r²SCAN+rVV10 gives one Li atom on free-standing single-layer trigonal-prismatic (1H) MoS2 with one top-face S vacancy, at 6% biaxial tensile strain (landing site for approach from below) (remark: this method missed its lab check) a z − z_mid, with z_mid the mid-plane of the sheet of -2.90 Å.
r²SCAN+rVV10 predicts that single C atom on free-standing 1L h-BN with a 5-7-7-5 Stone–Wales defect (penetration transition state, optimized defect has two distinct faces, one denoted upper) (remark: bonds of the sheet break open; the atom heals the defect) has a guest height above the sheet's central plane of -1.19 Å, a Bader net charge Q_C of -0.22 e, a magnetic moment in the PAW sphere of C of 0.71 Bohr magnetons, a shortest guest–sheet C–N distance of 1.34 Å, a shortest guest–sheet C–B distance of 1.47 Å and a maximum displacement of the membrane atoms of 1.13 Å.
r²SCAN+rVV10 predicts that single Sr atom on suspended single-layer 1T-PtSe2 with one V_Se in the top face (transition-state structure for through-plane migration across the sheet) has a z − z_mid, with z_mid the mid-plane of the sheet of 0.75 Å, a Bader effective charge of Sr, positive for electron loss of 1.48 e, a shortest strontium–platinum distance of 2.78 Å, a shortest strontium–selenium distance of 3.04 Å and an E_def(sheet) of 5.11 eV.
r²SCAN+rVV10 predicts that lone yttrium atom on a free-standing one-layer InSe membrane with one missing Se atom in the top face (landing site for approach from below) (remark: this method missed its lab check) has a z − z_mid, with z_mid the mid-plane of the sheet of -4.12 Å.
r²SCAN+rVV10 gives lone rhenium atom on a free-standing one-layer GaS membrane with one missing S atom in the top face (at the minimum-energy position) a z − z_mid, with z_mid the mid-plane of the sheet of 0.09 Å, a Bader effective charge of Re, positive for electron loss of -0.47 e, a Re magnetic moment (Hirshfeld) of 0.59 Bohr magnetons, a total magnetic moment of 1 Bohr magnetons, a shortest rhenium–gallium distance of 2.41 Å and a shortest rhenium–sulfur distance of 2.58 Å.
r²SCAN+rVV10 predicts that lone zirconium atom on a free-standing one-layer GaSe membrane with one missing Se atom in the top face (transition-state structure for through-plane migration across the sheet) has a z − z_mid, with z_mid the mid-plane of the sheet of -3.72 Å, a Bader effective charge of Zr, positive for electron loss of 1.23 e, a Zr magnetic moment (Hirshfeld) of 1.62 Bohr magnetons, a total magnetic moment of 2 Bohr magnetons, a shortest zirconium–selenium distance of 2.58 Å and an E_def(sheet) of 2.19 eV.
r²SCAN+rVV10 predicts that single Zr atom on suspended single-layer 1T-PtS2 with one V_S in the top face (adsorption from the upper side, relaxed) (remark: this method missed its lab check) has a z − z_mid, with z_mid the mid-plane of the sheet of 1.34 Å.
r²SCAN+rVV10 predicts that one H atom on free-standing monolayer h-BN with a single N vacancy (the relaxed defect's two sides differ, and one is called the upper, where it lands from above) has a guest height above the sheet's central plane of 1.47 Å, a Bader net charge Q_H of -0.64 e, a magnetic moment in the PAW sphere of H of 0.00 Bohr magnetons, a shortest guest–sheet H–B distance of 1.20 Å, a maximum displacement of the membrane atoms of 1.23 Å and a total spin magnetic moment of 0.00 Bohr magnetons.
r²SCAN+rVV10 predicts that one silver atom on free-standing monolayer 1H-WSe2 with one tungsten vacancy (at the minimum-energy position) has a z − z_mid, with z_mid the mid-plane of the sheet of 0.00 Å, a Bader effective charge of Ag, positive for electron loss of 0.35 e, an Ag magnetic moment (Hirshfeld) of 0.25 Bohr magnetons, a total magnetic moment of 3 Bohr magnetons, a shortest silver–selenium distance of 2.58 Å and a shortest silver–tungsten distance of 3.06 Å.
r²SCAN+rVV10 predicts that lone hafnium adatom on suspended monolayer 1H-MoTe2 with one oxygen dopant replacing an Te atom of the upper face (transition-state structure for through-plane migration across the sheet) (remark: the top is a crossing of two electronic states) has a z − z_mid, with z_mid the mid-plane of the sheet of -3.05 Å, a Bader effective charge of Hf, positive for electron loss of 1.19 e, a shortest hafnium–tellurium distance of 2.64 Å, a shortest hafnium–molybdenum distance of 2.98 Å and an E_def(sheet) of 1.19 eV.